## hydroxylated wz-ZnO(0001) (5.6 μ-OH nm⁻²), surface Zn atom (bonded to 4 O, and to O of the adsorbate; 1.1 Å below the adsorbate-free surface's top heavy atom) beside adsorbed atomic O, coverage 0.92 per nm²
HSE06 ΔSCF on r²SCAN+rVV10 geometries results
remark: the slab has an unscreened polarization field; the slab's own field lowers the top's lines by roughly 0.2 eV against the substrate's; its calibration, in a metal, may not carry over; a bond of the surface opens
Zn 2p3/2 BE (vs. E_vac of the adsorbate-free surface, one-point calibration to experiment): 1024.41 eV